Simulation summary

With LAK on r2SCAN geometries, we obtain for an In atom (bonded to 6 O; 2.83 Å from the defect) at interstitial H (charge -1; as a hydroxyl; nearest metals Zn at 2.5 Å, Zn at 2.6 Å, In at 2.6 Å, In at 2.8 Å and Ga at 2.9 Å) in amorphous InGaZnO₄ (remark: such values missed their lab check, which had only other elements; a learned potential made the glass; metals trap two of the electrons, and in HSE06 such forms are almost never as stable as charge +1; includes a lasting rearrangement of the glass) a C_Q(¹¹⁵In) of -175 MHz. With RPBE//rev-vdW-DF2, we obtain for CH₃C* → CH₃* + C* on the Si-terminated C49-TiSi₂(021) surface (a < c < b) a forward barrier Ea,fwd, referenced to the adsorbed reactant of 1.45 eV. With ωB97M-V//ωB97X-D3(BJ), we obtain for CO elimination from gaseous Pt(CO)₂(OH₂)⁺ yielding Pt(CO)(OH₂)⁺ (remark: not checked against measurements; a structure keeps a stray imaginary mode) a ΔE of dissociation at 0 K of 0.94 eV. Calculations on a Ga atom (bonded to 5 O at 1.89 to 2.02 Å) in amorphous Ga₂O₃ (quenched sample no. 1, free of defects) with r2SCAN (remark: such values missed their lab check; a learned potential made the glass) yield a ⁷¹Ga quadrupolar coupling constant C_Q of 18.4 MHz and an asymmetry parameter η of the electric field gradient tensor of 0.07.